r²SCAN+rVV10//rev-vdW-DF2 predicts that Al(C2H5)2 adsorbate on Ni2Al3(10-11), Al-terminated (remark: the same calculation in rev-vdW-DF2 missed its lab check) has a ΔE_f (vs. Al(s), CH4(g), H2(g)) of 1.97 eV.
r²SCAN predicts that decohesion at a (10-10) layer of zinc atoms substituting for aluminum in AlN in P63mc (wurtzite, 1.62 Zn atoms/nm² (1 per 4 primitive surface cells), charge-neutral supercell, cleaved across an interlayer spacing of 1.79 Å, both faces terminated by Al and N, Zn at the relaxed surface after cleavage) (remark: may depend on the slab's thickness; may be a surface state) has an ionisation potential of the surface with Zn (vacuum level minus highest occupied level) of 5.61 eV.
GGA-PBEsol predicts that a single Rh adatom at a B step (with a triangular microfacet) of Hf(0001) has a closest Hf contact distance at the base of the step of 2.46 angstrom and a Hirshfeld local magnetic moment magnitude at the bottom of the step of 0.00 μB.
RPA@PBEsol//r²SCAN+rVV10 predicts that the reaction H2S(g) → S(surface) + H2(g) on germanium (100) surface, initially bare with p(2×2) buckled dimers, with 6.3 × 10¹⁴ S atoms/cm² adsorbed (cell area 1.28 nm²) (remark: r2SCAN+rVV10 missed its lab check on metals; a rebuilt layer, which a real surface needn't reach) has a mean energy of reaction for building up this coverage from zero of -0.96 eV.